We ran LDA on Cd4SSeTe2 (space group P-42m) (remark: doubtful: it includes the strain energy of another functional's geometry) and found that its heat of formation is -0.44 eV atom⁻¹.

When SrCa2P2 (space group P-3m1) is calculated with r2SCAN, the heat of formation is -1.34 eV atom⁻¹.

When RuPt3 (space group Pmmm) is calculated with LDA, the heat of formation is 0.01 eV atom⁻¹.

When KAlTe2 (space group I4/mcm) is calculated with PET-OMAD-S+D3(BJ) (machine-learned potential), the heat of formation is -0.75 eV atom⁻¹.

When HfCuCd (space group P4/nmm) is calculated with HSE06, the heat of formation is 0.18 eV atom⁻¹.

We ran vdW-DF3-opt2 on W2PtRu (space group Amm2) (remark: doubtful: it includes the strain energy of another functional's geometry) and found that its heat of formation is -0.05 eV atom⁻¹.

When ordered Mg0.5Cd0.5O (space group R3m) is calculated with PBEsol, the heat of formation is -1.82 eV atom⁻¹.

When In3GaN2As2 (space group P3m1) is calculated with r2SCAN, the heat of formation is -0.08 eV atom⁻¹.

We ran PBEsol on Cu2ZnPbS4 (space group I-42m) and found that its heat of formation is -0.39 eV atom⁻¹.

When Ta2TiN3 (space group Amm2) is calculated with SevenNet-0 (machine-learned potential), the heat of formation is -1.22 eV atom⁻¹.

When Tl2SnPbTe3 (space group Cm) is calculated with PBEsol, the heat of formation is -0.25 eV atom⁻¹.

When Sr3VAsO8 (space group R3m) is calculated with TM, the heat of formation is -2.69 eV atom⁻¹.

When HfVCN (space group Pmn21) is calculated with PBEsol, the heat of formation is -0.83 eV atom⁻¹.

We ran revTPSS on Ca2Ir2GaSi (space group P4mm) and found that its heat of formation is -0.70 eV atom⁻¹.

When Zr2CuAl (space group Pmmm) is calculated with MS-B86bl, the heat of formation is -0.27 eV atom⁻¹.

We ran r2SCAN on Cu2GaAlSeS3 (space group P1) and found that its heat of formation is -0.81 eV atom⁻¹.

We ran PBEsol on LiHf4InC2 (space group P-6m2) and found that its heat of formation is -0.57 eV atom⁻¹.

When InCl2Br (space group Cm) is calculated with rVV10, the heat of formation is -1.22 eV atom⁻¹.

We ran PBEsol on Zn2CdHg3O6 (space group P1) and found that its heat of formation is -0.76 eV atom⁻¹.

We ran r2SCAN+D3(BJ)-ATM on NaAg3Cl3Br (space group P4/mmm) and found that its heat of formation is -1.00 eV atom⁻¹.

When LuCo4Au (space group F-43m) is calculated with vdW-DF (remark: doubtful: it includes the strain energy of another functional's geometry), the heat of formation is -0.18 eV atom⁻¹.

We ran N12 on BaHCl2 (space group P2/m) and found that its heat of formation is -1.87 eV atom⁻¹.

When LiIn3Mn4Sn4 (space group I4mm) is calculated with rev-vdW-DF2 (remark: doubtful: it includes the strain energy of another functional's geometry), the heat of formation is 0.10 eV atom⁻¹.

We ran PBEsol on YAg2GaSi (space group Cmcm) and found that its heat of formation is -0.46 eV atom⁻¹.

We ran PET-OMAD-S (machine-learned potential) on Mg2Rh (space group C2/c) and found that its heat of formation is -0.31 eV atom⁻¹.

When Sr3GeO5 (space group P-43m) is calculated with HSE06, the heat of formation is -2.56 eV atom⁻¹.

We ran vdW-DF-cx on InSbS4 (space group I-4) (remark: doubtful: it includes the strain energy of another functional's geometry) and found that its heat of formation is -0.26 eV atom⁻¹.

When NaLi3Cl2I2 (space group C2) is calculated with PET-MAD-S 1.6 (machine-learned potential), the heat of formation is -1.78 eV atom⁻¹.

When Cd2Hg3STe4 (space group Cm) is calculated with SG4, the heat of formation is -0.20 eV atom⁻¹.

We ran revTPSS on Ba2CaMoO6 (space group C2/m) (remark: doubtful: it includes the strain energy of another functional's geometry) and found that its heat of formation is -2.71 eV atom⁻¹.

We ran LDA on Ga3AlSb2As2 (space group Pm) (remark: doubtful: it includes the strain energy of another functional's geometry) and found that its heat of formation is -0.21 eV atom⁻¹.

We ran r2SCAN on Tl2SiSe3 (space group P-1) and found that its heat of formation is -0.57 eV atom⁻¹.